Relaxed structures from a DFT study of In on Ga's site at the P core of the Lomer edge dislocation in GaP (F-43m)

They can include metastable forms and reference structures, such as a clean host or a free molecule. Learned potentials proposed many of the starting structures, and made any amorphous part.

The defect in the dipole's cell (Ga279InP280, charge -2), relaxed in r2SCAN:
560
Lattice="19.1433 -19.3605 -1.9294 19.1434 19.3605 1.9258 0 0 15.4207" pbc="T T T"
Ga 19.164 -17.297 0
P 21.183 -15.919 -0.002
P 17.377 -15.845 0.001
Ga 19.667 -11.757 -0.001
Ga 23.492 -11.812 -0.001
Ga 15.909 -11.669 -0.001
Ga 12.143 -11.514 -0.001
P 25.488 -10.474 0
P 21.602 -10.38 -0.001
P 10.205 -10.257 -0.001
P 14.074 -10.262 -0.001
P 17.821 -10.333 -0.001
Ga 8.293 -6.415 -0.001
Ga 12.119 -6.415 -0.001
Ga 15.874 -6.308 -0.001
Ga 19.599 -6.219 -0.002
Ga 23.463 -6.207 -0.003
Ga 27.378 -6.171 0.006
Ga 31.321 -6.172 0.004
P 10.206 -5.161 -0.001
P 6.457 -5.023 -0.001
P 13.955 -5.024 -0.001
P 17.66 -4.839 -0.001
P 21.474 -4.827 -0.002
P 25.365 -4.777 -0.002
P 33.334 -4.776 -0.003
Ga 8.996 -1.19 -0.001
Ga 11.418 -1.19 0
Ga 5.321 -0.789 0
Ga 15.092 -0.789 -0.001
Ga 1.466 -0.709 0.001
Ga 18.948 -0.709 -0.001
Ga 22.832 -0.666 0.003
Ga 35.868 -0.664 0
Ga 26.721 -0.546 0.028
Ga 31.971 -0.546 0.028
P 29.35 -4.772 0.07
P 18.781 -18.643 1.926
Ga 21.394 -14.553 1.925
Ga 17.598 -14.488 1.926
P 23.404 -13.208 1.925
P 19.554 -13.122 1.924
P 15.835 -12.991 1.926
Ga 10.205 -8.966 1.926
Ga 14.068 -8.969 1.926
Ga 17.826 -8.994 1.926
Ga 21.607 -8.992 1.927
Ga 25.482 -9.045 1.93
P 8.271 -7.704 1.927
P 12.14 -7.705 1.926
P 15.947 -7.624 1.927
P 19.693 -7.589 1.927
P 23.538 -7.614 1.926
P 27.407 -7.598 1.935
Ga 10.206 -3.882 1.927
Ga 6.574 -3.715 1.927
Ga 13.839 -3.715 1.927
Ga 17.471 -3.479 1.926
Ga 21.295 -3.449 1.926
Ga 25.237 -3.367 1.926
Ga 33.458 -3.364 1.924
Ga 29.346 -3.264 1.943
P 8.45 -2.429 1.926
P 11.962 -2.43 1.927
P 4.915 -2.128 1.927
P 15.498 -2.128 1.926
P 19.288 -2.06 1.926
P 23.151 -2.035 1.927
P 35.549 -2.033 1.924
P 27.151 -1.919 1.921
P 31.544 -1.919 1.922
Ga 7.857 1.83 1.927
Ga 12.556 1.83 1.927
Ga 3.883 2.014 1.928
Ga 16.531 2.014 1.926
Ga 20.392 2.062 1.927
Ga 24.156 2.135 1.935
Ga 34.544 2.135 1.935
Ga 27.704 2.566 1.926
Ga 30.993 2.565 1.929
P 10.206 2.977 1.927
P 5.989 3.327 1.927
P 14.424 3.327 1.926
P 18.374 3.442 1.927
P 22.179 3.515 1.928
P 25.759 3.771 1.926
P 32.939 3.77 1.927
P 29.349 4.121 1.928
Ga 8.268 7.406 1.928
Ga 12.144 7.406 1.928
Ga 16.063 7.548 1.929
Ga 19.885 7.605 1.925
Ga 23.644 7.692 1.926
Ga 27.41 7.846 1.925
P 10.206 8.866 1.927
P 14.067 8.886 1.93
P 17.951 8.983 1.925
P 21.732 9.029 1.925
P 25.479 9.099 1.925
Ga 19.956 13.142 1.926
Ga 23.682 13.053 1.925
Ga 16.093 13.154 1.927
P 18.082 14.534 1.926
P 21.896 14.522 1.926
Ga 26.767 -0.583 3.843
Ga 31.927 -0.583 3.846
P 28.23 1.283 3.847
P 30.465 1.283 3.848
P 19.999 6.241 3.85
Ga 19.163 -17.294 3.853
P 21.183 -15.919 3.852
P 17.384 -15.834 3.854
Ga 19.664 -11.761 3.854
Ga 23.49 -11.814 3.853
Ga 15.908 -11.67 3.854
Ga 12.144 -11.51 3.854
P 25.486 -10.477 3.854
P 21.599 -10.383 3.854
P 10.205 -10.255 3.854
P 14.076 -10.26 3.854
P 17.82 -10.334 3.854
Ga 8.292 -6.415 3.854
Ga 12.119 -6.415 3.854
Ga 15.875 -6.308 3.854
Ga 19.601 -6.218 3.854
Ga 23.465 -6.206 3.854
Ga 27.388 -6.151 3.86
Ga 31.311 -6.152 3.861
P 10.206 -5.161 3.854
P 6.457 -5.023 3.854
P 13.955 -5.024 3.854
P 17.661 -4.839 3.853
P 21.477 -4.827 3.853
P 25.368 -4.776 3.853
P 33.331 -4.775 3.85
P 29.35 -4.704 3.874
Ga 8.995 -1.19 3.854
Ga 11.418 -1.19 3.855
Ga 5.319 -0.789 3.855
Ga 15.094 -0.79 3.854
Ga 1.46 -0.709 3.856
Ga 18.953 -0.709 3.854
Ga 22.844 -0.665 3.854
Ga 35.854 -0.664 3.852
P 7.423 0.513 3.855
P 12.989 0.512 3.854
P 3.516 0.668 3.856
P 16.896 0.668 3.854
P 20.775 0.717 3.855
P 24.645 0.811 3.862
P 34.052 0.81 3.86
Ga 10.206 4.444 3.855
Ga 6.15 4.711 3.855
Ga 14.262 4.711 3.854
Ga 18.161 4.807 3.854
Ga 21.953 4.874 3.852
Ga 25.655 5.088 3.856
Ga 33.041 5.088 3.855
Ga 29.348 5.354 3.861
P 8.247 5.959 3.855
P 12.165 5.96 3.854
P 16.152 6.151 3.854
P 23.717 6.37 3.852
P 27.416 6.568 3.855
P 31.279 6.568 3.855
Ga 10.206 10.31 3.857
Ga 14.074 10.316 3.86
Ga 17.948 10.369 3.854
Ga 21.729 10.367 3.853
Ga 25.487 10.392 3.852
P 16.018 11.747 3.855
P 23.608 11.737 3.853
P 12.149 11.763 3.865
P 19.862 11.773 3.854
Ga 18.261 15.913 3.854
Ga 22.085 15.881 3.853
P 20.268 17.3 3.854
P 18.781 -18.643 5.779
Ga 21.394 -14.553 5.78
Ga 17.598 -14.488 5.782
P 23.403 -13.209 5.78
P 19.554 -13.122 5.783
P 15.835 -12.992 5.782
Ga 10.205 -8.966 5.782
Ga 14.068 -8.968 5.782
Ga 17.826 -8.994 5.781
Ga 21.607 -8.992 5.781
Ga 25.483 -9.043 5.78
P 8.271 -7.704 5.782
P 12.14 -7.704 5.782
P 15.947 -7.624 5.782
P 19.693 -7.589 5.781
P 23.539 -7.614 5.78
P 27.408 -7.593 5.781
Ga 10.206 -3.882 5.782
Ga 6.573 -3.714 5.782
Ga 13.84 -3.715 5.782
Ga 17.473 -3.48 5.781
Ga 21.3 -3.448 5.781
Ga 25.246 -3.373 5.781
Ga 33.453 -3.373 5.78
Ga 29.348 -3.25 5.78
P 8.45 -2.429 5.781
P 11.963 -2.43 5.782
P 4.913 -2.128 5.782
P 15.499 -2.129 5.781
P 19.291 -2.063 5.781
P 23.156 -2.032 5.781
P 35.543 -2.032 5.779
P 27.162 -1.923 5.78
P 31.535 -1.926 5.78
Ga 7.858 1.83 5.782
Ga 12.556 1.829 5.782
Ga 3.883 2.015 5.783
Ga 16.529 2.016 5.781
Ga 20.392 2.065 5.782
Ga 24.132 2.135 5.78
Ga 34.557 2.135 5.78
Ga 27.686 2.549 5.78
Ga 31.005 2.551 5.781
P 10.206 2.976 5.782
P 5.989 3.327 5.782
P 14.423 3.328 5.781
P 18.373 3.442 5.782
P 22.166 3.531 5.78
P 25.747 3.766 5.78
P 32.944 3.767 5.78
P 29.345 4.098 5.78
Ga 8.268 7.404 5.782
Ga 12.145 7.404 5.782
Ga 16.066 7.546 5.781
Ga 19.891 7.6 5.781
Ga 23.646 7.69 5.78
Ga 27.409 7.851 5.78
P 10.206 8.864 5.784
P 14.069 8.883 5.783
P 17.955 8.978 5.782
P 21.734 9.028 5.781
P 25.478 9.101 5.78
Ga 19.954 13.143 5.781
Ga 23.681 13.053 5.78
Ga 16.09 13.156 5.782
P 18.079 14.535 5.781
P 21.894 14.522 5.781
Ga 19.164 -17.298 7.706
P 21.182 -15.92 7.707
P 17.377 -15.845 7.706
Ga 19.666 -11.758 7.709
Ga 23.49 -11.814 7.707
Ga 15.908 -11.669 7.709
Ga 12.142 -11.514 7.709
P 25.487 -10.478 7.706
P 21.601 -10.38 7.709
P 10.205 -10.257 7.709
P 14.074 -10.262 7.709
P 17.821 -10.333 7.709
Ga 8.292 -6.415 7.71
Ga 12.119 -6.414 7.709
Ga 15.875 -6.308 7.709
Ga 19.601 -6.218 7.708
Ga 23.464 -6.206 7.707
Ga 31.311 -6.151 7.7
Ga 27.388 -6.15 7.701
P 10.206 -5.161 7.71
P 6.456 -5.023 7.709
P 13.955 -5.024 7.71
P 17.661 -4.839 7.709
P 21.477 -4.827 7.708
P 25.367 -4.776 7.709
P 33.331 -4.776 7.708
P 29.35 -4.701 7.688
Ga 8.996 -1.19 7.709
Ga 11.418 -1.19 7.71
Ga 5.319 -0.79 7.71
Ga 15.095 -0.79 7.709
Ga 1.46 -0.709 7.71
Ga 18.954 -0.709 7.708
Ga 22.845 -0.665 7.709
Ga 35.855 -0.663 7.706
Ga 26.765 -0.584 7.716
Ga 31.927 -0.584 7.715
P 7.423 0.512 7.71
P 12.99 0.512 7.709
P 3.517 0.668 7.71
P 16.897 0.668 7.707
P 20.777 0.716 7.708
P 24.645 0.811 7.698
P 34.054 0.811 7.699
P 28.23 1.282 7.713
P 30.465 1.282 7.713
Ga 10.206 4.443 7.71
Ga 6.15 4.71 7.71
Ga 14.262 4.71 7.709
Ga 18.161 4.808 7.709
Ga 21.954 4.873 7.709
Ga 25.655 5.088 7.704
Ga 33.041 5.088 7.705
Ga 29.348 5.354 7.699
P 8.247 5.958 7.71
P 12.165 5.958 7.71
P 16.152 6.152 7.71
P 20 6.24 7.711
P 23.718 6.37 7.709
P 27.416 6.568 7.705
P 31.28 6.568 7.705
Ga 10.206 10.314 7.71
Ga 14.072 10.315 7.71
Ga 17.946 10.37 7.708
Ga 21.728 10.367 7.708
Ga 25.487 10.392 7.708
P 16.015 11.748 7.709
P 23.608 11.737 7.708
P 12.149 11.765 7.71
P 19.861 11.772 7.708
Ga 18.256 15.912 7.709
Ga 22.083 15.88 7.708
P 20.265 17.298 7.709
P 18.787 -18.642 9.636
Ga 21.394 -14.553 9.635
Ga 17.597 -14.49 9.634
P 23.403 -13.208 9.635
P 19.553 -13.123 9.634
P 15.835 -12.992 9.635
Ga 10.205 -8.967 9.637
Ga 14.067 -8.969 9.636
Ga 17.826 -8.994 9.636
Ga 21.607 -8.992 9.637
Ga 25.482 -9.045 9.63
P 8.271 -7.705 9.637
P 12.14 -7.705 9.637
P 15.946 -7.625 9.636
P 19.693 -7.589 9.636
P 23.537 -7.614 9.636
P 27.407 -7.598 9.625
Ga 10.206 -3.882 9.637
Ga 6.574 -3.714 9.637
Ga 13.839 -3.715 9.637
Ga 17.471 -3.479 9.636
Ga 21.295 -3.449 9.636
Ga 25.237 -3.367 9.637
Ga 33.458 -3.364 9.635
Ga 29.346 -3.264 9.621
P 8.45 -2.429 9.636
P 11.962 -2.43 9.638
P 4.915 -2.128 9.637
P 15.498 -2.128 9.637
P 19.288 -2.06 9.636
P 23.151 -2.035 9.636
P 35.549 -2.033 9.633
P 27.151 -1.92 9.639
P 31.544 -1.919 9.639
Ga 7.857 1.829 9.637
Ga 12.556 1.829 9.636
Ga 3.883 2.014 9.637
Ga 16.531 2.014 9.635
Ga 20.393 2.062 9.634
Ga 24.156 2.135 9.625
Ga 34.544 2.135 9.624
Ga 27.704 2.566 9.632
Ga 30.993 2.565 9.633
P 10.206 2.976 9.637
P 5.988 3.326 9.638
P 14.424 3.326 9.636
P 18.374 3.441 9.636
P 22.179 3.515 9.633
P 25.759 3.771 9.634
P 32.939 3.77 9.634
P 29.349 4.121 9.633
Ga 8.268 7.404 9.637
Ga 12.144 7.405 9.637
Ga 16.064 7.546 9.637
Ga 19.886 7.605 9.635
Ga 23.644 7.692 9.635
Ga 27.41 7.846 9.635
P 10.206 8.864 9.636
P 14.069 8.883 9.636
P 17.952 8.982 9.635
P 21.732 9.029 9.636
P 25.48 9.099 9.635
Ga 19.955 13.143 9.636
Ga 23.681 13.053 9.636
Ga 16.091 13.155 9.637
P 18.079 14.534 9.637
P 21.894 14.522 9.636
P 29.351 -4.775 11.492
Ga 26.723 -0.545 11.531
Ga 31.971 -0.546 11.534
Ga 19.166 -17.294 11.563
P 21.184 -15.918 11.563
P 17.385 -15.835 11.564
Ga 19.663 -11.762 11.564
Ga 23.491 -11.812 11.562
Ga 15.908 -11.671 11.564
Ga 12.144 -11.512 11.565
P 25.488 -10.474 11.56
P 21.599 -10.383 11.564
P 10.205 -10.256 11.565
P 14.075 -10.261 11.564
P 17.82 -10.334 11.564
Ga 8.293 -6.415 11.565
Ga 12.119 -6.415 11.564
Ga 15.874 -6.309 11.564
Ga 19.599 -6.219 11.564
Ga 23.463 -6.206 11.564
Ga 27.378 -6.172 11.556
Ga 31.321 -6.172 11.556
P 10.206 -5.161 11.565
P 6.457 -5.023 11.564
P 13.955 -5.024 11.565
P 17.66 -4.839 11.564
P 21.474 -4.827 11.563
P 25.366 -4.777 11.564
P 33.333 -4.776 11.561
Ga 8.996 -1.19 11.564
Ga 11.417 -1.19 11.566
Ga 5.321 -0.789 11.565
Ga 15.091 -0.789 11.564
Ga 1.465 -0.709 11.565
Ga 18.947 -0.709 11.563
Ga 22.831 -0.665 11.56
Ga 35.867 -0.665 11.558
P 7.424 0.513 11.565
P 12.988 0.513 11.565
P 3.519 0.668 11.566
P 16.893 0.669 11.564
P 20.768 0.719 11.564
P 24.623 0.822 11.56
P 34.074 0.822 11.558
P 28.228 1.288 11.554
P 30.467 1.288 11.556
Ga 10.206 4.444 11.565
Ga 6.15 4.71 11.565
Ga 14.262 4.711 11.563
Ga 18.161 4.807 11.563
Ga 21.955 4.872 11.559
Ga 25.654 5.086 11.564
Ga 33.041 5.087 11.563
Ga 29.348 5.353 11.567
P 8.247 5.959 11.565
P 12.165 5.959 11.564
P 16.152 6.151 11.564
P 20 6.24 11.56
P 23.718 6.369 11.562
P 27.416 6.567 11.564
P 31.28 6.567 11.564
Ga 10.206 10.31 11.563
Ga 14.074 10.316 11.56
Ga 17.948 10.368 11.564
Ga 21.729 10.367 11.563
Ga 25.487 10.391 11.563
P 16.018 11.747 11.564
P 23.608 11.737 11.563
P 12.149 11.763 11.555
P 19.862 11.772 11.564
Ga 18.261 15.913 11.564
Ga 22.085 15.881 11.563
P 20.268 17.3 11.564
P 18.788 -18.641 13.491
Ga 21.395 -14.552 13.491
Ga 17.597 -14.49 13.494
P 23.404 -13.207 13.491
P 19.553 -13.123 13.494
P 15.835 -12.992 13.493
Ga 10.205 -8.967 13.492
Ga 14.067 -8.969 13.492
Ga 17.826 -8.994 13.491
Ga 21.607 -8.992 13.491
Ga 25.483 -9.045 13.49
P 8.271 -7.705 13.492
P 12.14 -7.705 13.492
P 15.946 -7.624 13.492
P 19.692 -7.589 13.491
P 23.538 -7.615 13.491
P 27.406 -7.596 13.491
Ga 10.206 -3.882 13.492
Ga 6.576 -3.715 13.492
Ga 13.838 -3.716 13.492
Ga 17.465 -3.481 13.491
Ga 21.28 -3.45 13.491
Ga 25.2 -3.373 13.491
Ga 33.5 -3.374 13.49
In 29.348 -3.174 13.49
P 8.451 -2.429 13.492
P 11.962 -2.43 13.493
P 4.918 -2.128 13.493
P 15.495 -2.128 13.492
P 19.28 -2.061 13.491
P 23.128 -2.029 13.492
P 35.571 -2.028 13.489
P 27.032 -1.844 13.49
P 31.665 -1.847 13.491
Ga 7.858 1.83 13.493
Ga 12.555 1.83 13.492
Ga 3.884 2.015 13.493
Ga 16.527 2.016 13.491
Ga 20.388 2.066 13.492
Ga 24.131 2.14 13.49
Ga 34.558 2.14 13.49
Ga 27.69 2.551 13.49
Ga 31.002 2.553 13.492
P 10.206 2.978 13.493
P 5.99 3.328 13.493
P 14.422 3.329 13.492
P 18.371 3.443 13.492
P 22.165 3.53 13.49
P 25.749 3.766 13.49
P 32.943 3.768 13.491
P 29.346 4.102 13.491
Ga 8.268 7.406 13.491
Ga 12.145 7.406 13.491
Ga 16.064 7.547 13.49
Ga 19.892 7.599 13.491
Ga 23.646 7.69 13.491
Ga 27.41 7.849 13.49
P 10.206 8.866 13.492
P 14.068 8.886 13.489
P 17.956 8.978 13.491
P 21.734 9.028 13.491
P 25.479 9.1 13.491
Ga 19.956 13.143 13.491
Ga 23.682 13.052 13.49
Ga 16.092 13.155 13.492
P 18.081 14.535 13.492
P 21.896 14.522 13.491
P 7.425 0.513 15.42
P 12.988 0.513 15.42
P 3.519 0.668 15.421
P 16.894 0.669 15.418
P 20.77 0.718 15.42
P 24.623 0.823 15.421
P 34.075 0.822 15.422
P 28.228 1.287 15.426
P 30.467 1.287 15.426
Ga 10.206 4.445 15.42
Ga 6.15 4.711 15.421
Ga 14.262 4.711 15.42
Ga 18.16 4.809 15.42
Ga 21.956 4.871 15.422
Ga 25.654 5.087 15.416
Ga 33.041 5.087 15.417
Ga 29.348 5.353 15.414
P 8.247 5.961 15.42
P 12.165 5.961 15.42
P 16.15 6.155 15.42
P 20 6.239 15.422
P 23.718 6.369 15.42
P 27.416 6.567 15.417
P 31.28 6.567 15.417
Ga 10.206 10.313 15.42
Ga 14.072 10.313 15.42
Ga 17.947 10.37 15.418
Ga 21.729 10.367 15.418
Ga 25.487 10.392 15.418
P 16.016 11.748 15.419
P 23.608 11.737 15.418
P 12.151 11.762 15.42
P 19.862 11.772 15.418
Ga 18.275 15.911 15.419
Ga 22.091 15.88 15.419
P 20.276 17.3 15.419
